Computed values

With DFT-LDA, we obtain for MgZr2Ga [P4/mmm] a formation energy per atom of -0.3 eV per atom. With optB88-vdW, we obtain for BaTiAs2S8 [P-3] (remark: doubtful: it includes the strain energy of another functional's geometry) a formation energy per atom of -0.8 eV per atom. With r2SCAN meta-GGA, we obtain for ordered Mg0.2Hg0.8O [I4/m] a formation energy per atom of -0.7 eV per atom. Calculations on CsYRuH6 [F-43m] with revTPSS yield a formation energy per atom of -0.1 eV per atom. Calculations on SrLaAg2Ge2 [P-3m1] with r2SCAN meta-GGA yield a formation energy per atom of -0.6 eV per atom. With r2SCAN+SOC, we obtain for GaAl4N2P3 [I-4m2] a formation energy per atom of -0.8 eV per atom. With SevenNet-0+D3(BJ) (machine-learned potential), we obtain for ordered Sr0.5Ca0.5AlSiO4F [C2] a formation energy per atom of -3.2 eV per atom. Calculations on HfZr2Al [P4/mmm] with HSE06 hybrid DFT yield a formation energy per atom of -0.3 eV per atom.